DFT results

Crystal & Case & Method & Remark & C_Q(⁶⁷Zn) [MHz] & Asymmetry parameter of the nuclear quadrupole interaction \\
\hline
Ga-Zn-O in the amorphous phase (Ga:Zn at. ratio 1:5) & Zn atom (bonded to 4 O at 1.87 to 2.11 Å), defect-free quenched configuration #5 & r²SCAN & such values missed their lab check; a learned potential made the glass & 24.6 & 0.59 \\